intermetallic Ba2ZnBi2 (#72), bismuth antisite on the zinc site, in the growth that favours it most; r²SCAN+rVV10 with HSE06 band edges; formation energy with Fermi level in mid gap: 1.46 eV
In2Ag2TeSe3 (#5); r²SCAN+rVV10; nearest neighbours (In–Se): 2.60 Å; nearest neighbours (Ag–Se): 2.64 Å; nearest neighbours (Ag–Te): 2.77 Å